Calculated properties

* GeSiCSn [Pm]: PBE density of states within about 0.4 eV of the Fermi energy 0.105 states/eV per atom
* Co-Ag-Al compound CoAg₂Al₃ [P3m1], cadmium replacing aluminum (site 3 of 3), site fraction 1/12: LDA density of states within about 0.4 eV of the Fermi energy 0.499 states/eV per atom, DOS spin polarization near EF -14.77 %, total magnetic moment per cell 2.061 Bohr magnetons, largest on-site spin moment 0.532 Bohr magnetons
* Ta-Os-Al compound TaOs₂Al [Fm-3m]: revTPSS density of states within about 0.4 eV of the Fermi energy 0.069 states/eV per atom
* Nb₂WMoSe₈ (niobium tungsten molybdenum selenide) [Pmm2], chlorine replacing selenium (site 2 of 4), site fraction 1/16: rev-vdW-DF2 density of states within about 0.4 eV of the Fermi energy 0.341 states/eV per atom
* Hf₂Ti₂C₃N [R3m], boron replacing carbon (site 2 of 3), B doping level: 16.7%: PBE density of states within about 0.4 eV of the Fermi energy 0.220 states/eV per atom
* Sr-Hg compound SrHg [R-3m]: r2SCAN density of states within about 0.4 eV of the Fermi energy 0.626 states/eV per atom
* cuprostibite (Cu₂Sb), neutral copper vacancy (12-fold site), 24 atoms per supercell: PBEsol density of states within about 0.4 eV of the Fermi energy 0.327 states/eV per atom
* Ti₄Pt₃NiSi₈ (titanium platinum nickel silicide) [Pm]: PBEsol density of states within about 0.4 eV of the Fermi energy 0.591 states/eV per atom
* rock-salt NbC [Fm-3m], neutral N interstitial, 54-atom cell: r2SCAN density of states within about 0.4 eV of the Fermi energy 0.336 states/eV per atom
* vulcanite CuTe [Pmmn], bismuth replacing tellurium, Bi doping level: 6.25%: PBE+D3 density of states within about 0.4 eV of the Fermi energy 0.371 states/eV per atom
* Zr₄Al₂SbP [Pm]: RPBE density of states within about 0.4 eV of the Fermi energy 0.396 states/eV per atom
* Co-Cu-Au-In compound CoCu₂Au₃In₆ [P2/m]: WC density of states within about 0.4 eV of the Fermi energy 0.436 states/eV per atom